[PBE] cubic WCu2Al (space group #225): electronic DOS in a window of about ±0.2 eV centered on the Fermi energy = 1.153 states/eV per atom, average band velocity magnitude at EF = 2.498 10⁵ m/s, maximum spin magnetic moment on a single atom = 0.000 μ_B
[EAM (force field)] CoAg2Al5 (space group P-3m1) (remark: doubtful: it relaxed to a cell whose proportions differ from the given one's by over 8%): atomic volume = 16 Å³ per atom
[PBE] orthorhombic Ti2NbGe6 (space group #21): electronic DOS in a window of about ±0.2 eV centered on the Fermi energy = 0.353 states/eV per atom
[PBEsol] orthorhombic CuFe5Pt2 (space group #65): electronic DOS in a window of about ±0.2 eV centered on the Fermi energy = 0.836 states/eV per atom, spin polarisation of the electronic states near the Fermi level = -57.25 %, maximum spin magnetic moment on a single atom = 2.817 μ_B
[optB88-vdW] tetragonal InScPI (space group #99): electronic DOS in a window of about ±0.2 eV centered on the Fermi energy = 0.083 states/eV per atom
[HSE03] hexagonal IrS2 (space group #194): computed band gap = 0.0 eV; vs expt.: IrS2 (Pnma): optical gap = 0.9 eV (298 K)
[optB88-vdW] trigonal Ta2V2CN3 (space group #156), lattice parameters set to Ta2Nb2CN3 values: electronic DOS in a window of about ±0.2 eV centered on the Fermi energy = 0.470 states/eV per atom
[PBE+D3(BJ)] 2H-NbS2 (space group P63/mmc), at 4 GPa: electronic DOS in a window of about ±0.2 eV centered on the Fermi energy = 0.842 states/eV per atom